Computed values

TlNdSe$_{2}$(0001) slab (space group R$\bar{3}$m, No. 166) | HSE06, as a correction to r²SCAN+rVV10 (remark: 4f levels left out) | IP_HSE06 3.94 eV | HSE06 electron affinity of the most stable surface 2.48 eV
ScCoGa(100) slab (space group Pnma, No. 62) | r2SCAN | γ$_{surf}$ 1.53 J/m2
Ti$_{5}$WAlSnO (space group Pmn2$_{1}$, No. 31) | PBEsol | D$_{calc}$ 7.16 g/cm³ | signed distance to the hull of all other phases (positive above) 111 meV per atom | N(E$_{F}$) 0.94 per eV per atom
Nb6Ga5Ge2Si5 (space group Pmma), (001) surface | r2SCAN | E$_{vac}$ − E$_{F}$ 4.33 eV
pyrochlore indium disilicate | HSE06 | theoretical minimum direct band gap 4.22 eV
Os$_{3}$As$_{2}$S$_{4}$ (space group P2$_{1}$/c, No. 14) | r2SCAN | G-modulus 125 GPa | Young's modulus 305 GPa
Li$_{2}$MgGeTe$_{4}$ (space group I$\bar{4}$2m, No. 121) | r²SCAN+rVV10 | D$_{calc}$ 4.24 g/cm³ | signed distance to the hull of all other phases (positive above) 33 meV per atom | atomization energy per atom 3.09 eV per atom
clinopyroxene-type lithium metavanadate | PBEsol, with faces that a learned potential relaxed and DFT didn't | 5 nm particle formation energy from slabs optimized with a machine learning potential rather than DFT -2.328 eV per atom
NaSrSn$_{3}$GeAs$_{4}$ (space group R3m, No. 160) | r²SCAN+rVV10 | mean atomic volume 25.5 Å^3/atom
HfZr3O8 (space group I-42m), (001) surface | r2SCAN | γ$_{surf}$ 1.42 J/m2
CuInHfS$_{3}$ (space group Cmcm, No. 63) | r2SCAN | formation energy -1.10 eV per atom
Hf$_{4}$AgHg (space group P4/mmm, No. 123), neutral missing Ag atom (v$_{\mathrm{Ag}}$), silver chemical potential at its upper limit | r²SCAN+rVV10 | ΔE$_{f}$ 1.62 eV
Sc$_{2}$GeS(10$\bar{1}$4) slab (space group R$\bar{3}$m, No. 166), slab: large | r2SCAN | ΔE_O* (r2SCAN) -0.93 eV
YMgScO$_{4}$ (space group Pnma, No. 62) | HSE06 | theoretical minimum direct band gap 4.80 eV | theoretical E$_{g}$ (with SOC) 4.80 eV
Ba4CaLaFe6O16 (space group P1) | r²SCAN+U | D$_{calc}$ 5.67 g/cm³ | signed distance to the hull of all other phases (positive above) 67 meV per atom | N(E$_{F}$) 0.06 per eV per atom
CuVO$_{4}$ (space group Pbcn, No. 60) | r²SCAN+U | net spin moment 0.00 μB/atom
Cu$_{2}$Ti$_{2}$O$_{5}$(010) slab (space group P$\bar{1}$, No. 2) | r2SCAN | γ$_{surf}$ 0.37 J/m2
Y$_{3}$Cu$_{5}$ (space group Cmcm, No. 63) | LDA | mean atomic volume 17.8 Å^3/atom
Pd3CuAs8 (space group R-3) | r²SCAN+rVV10 | theoretical energy band gap 0.00 eV
wurtzite-derived zinc titanium nitride | RPBE | E$_{ads}$(H) from RPBE -0.80 eV
NbGe$_{2}$ (niobium digermanide) (space group P6$_{2}$22, No. 180) | r2SCAN | G-modulus 117 GPa | Young's modulus 280 GPa
Ba16Sr7PtU8O48 (space group I4/mmm) | PBEsol | formation energy -2.99 eV per atom
Li3Ba3CuZnGe2SiS12 (space group P1) | r2SCAN | formation energy -1.32 eV per atom
FeBAs (space group Cmcm, No. 63) | r2SCAN | G-modulus 22 GPa | Young's modulus 55 GPa
Mg$_{2}$Ir$_{5}$BeB$_{2}$ (space group P4/mbm, No. 127) | r2SCAN | bulk modulus 239 GPa
CsKSe$_{2}$ (space group Pmc2$_{1}$, No. 26) | G₀W₀@r²SCAN | theoretical E$_{g}$^QP (G₀W₀) 3.13 eV
ZnRe$_{3}$N$_{6}$ (space group P6$_{3}$/mcm, No. 193) | r2SCAN | mean atomic volume 11.2 Å^3/atom
LiAlSi$_{2}$P$_{4}$ (space group I$\bar{4}$, No. 82) | r²SCAN+rVV10 | mean atomic volume 19.0 Å^3/atom
chalcopyrite BeCN$_{2}$ | r²SCAN+rVV10 | mean atomic volume 6.1 Å^3/atom
CdGeAs$_{2}$N$_{4}$(001) slab (space group P2$_{1}$, No. 4) | r²SCAN+rVV10 | E$_{vac}$ − E$_{VBM}$ 5.32 eV
Be$_{4}$ZrN$_{4}$ (space group C2/c, No. 15) | HSE06 | hole Fermi surface complexity factor (HSE06) 1.2 | hole mass m$_{h}$ along the lowest-mass direction with the HSE06 hybrid functional 0.47 m0 | maximum effective mass of holes over all directions with the HSE06 hybrid functional 2.04 m0 | HSE06 minimum direct VB1–VB2 splitting near the VBM 0.15 eV | assured hole complexity factor calculated with the HSE06 hybrid functional 1.2 | assured hole density-of-states effective mass (HSE06) 0.97 m0
Nd2WO6 (space group I41/acd) | r2SCAN | bulk modulus 114 GPa